Calculated properties

1. zinc-blende GaP [F-43m], +2% biaxial strain in the (110) plane: PW91 electron effective mass 0.08 m0 [lab value: GaP (F-43m): electron mass = 0.25 m_e (n-type, cyclotron mass, B along [100], pulsed-field cyclotron resonance)]
2. GaYBN3 [Cmcm]: rev-vdW-DF2 electron effective mass 0.49 m0
3. Sr3In3Si2TaO14 [P321]: DFT (PBE) electron effective mass 0.47 m0
4. Y2GeSiO7 [Cm], -0.75% strain applied along the [001] axis: DFT (PBE) electron effective mass 0.48 m0